Simulation summary

formula  space group  theory  remark  ΔEf [eV/atom]
Al3B3P4As2  P3m1  HSE06  -  -0.2
Ga3B2As5  Imm2  HSE06  -  -0.2
Cu4ZnAl  P-1  SOGGA11  doubtful: it includes the strain energy of another functional's geometry  -0.1
TlHgF3  Pm-3m  r2SCAN  doubtful: two programs disagree under PBEsol  -1.7